DFT results

Ag1 Cs2 F4 (space group Cmce) by LDA → calculated band gap 0.00 eV; vs expt.: Ag1 Cs2 F4 (phase not stated): optical gap 2.2 eV (charge-transfer absorption, optical absorption)
Cu1 S4 V2 (space group Fd-3m) by r2SCANh → calculated band gap 0.00 eV; vs expt.: band gap 0 eV (spinel, a metal, no gap)